Mn3PtTe8 (R-3m) | r²SCAN+rVV10 | volume per atom 27.0 Å^3/atom